First-principles data

| compound | space group | system | functional | remark | result |
|---|---|---|---|---|---|
| Hf₄Co₇Ge₆ | Im3̄m, #229 | nickel at the cobalt position (6-fold site), dopant: Ni, 14.3% | hybrid DFT (HSE06) | - | density of states within about 0.4 eV of the Fermi level 0.406 states/eV per atom |
| Sr₃CoRh₂Ir₃Ge₆ | F222, #22 | - | DFT (PBEsol) | - | density of states within about 0.4 eV of the Fermi level 0.371 states/eV per atom; energy of mixing from SrRhIrGe2 and SrCoIrGe2 in the I-4m2 structure -1.123 meV/atom |
| NiGa₅ | I4/mcm, #140 | cobalt at the nickel position, 1 in every 4 substituted | optB88-vdW | doubtful | density of states within about 0.4 eV of the Fermi level 0.317 states/eV per atom |
| In₂AlN₂As | Imm2, #44 | neutral missing aluminum atom, cell size N_atoms = 30 | DFT (LDA) | - | density of states within about 0.4 eV of the Fermi level 0.108 states/eV per atom |